Simulation summary

Crystal  Space group  Theory  DOS near EF (about ±0.4 eV) [states/eV per atom]  Frequency of the highest optical mode at Γ in the computed cell [cm-1]  E_mix (ref. NiCuSn2 and CoCuSn2, both P-3m1) [meV atom⁻¹]
Co2NiCu3Sn6  R-3  r2SCAN  0.529  247.1  -0.650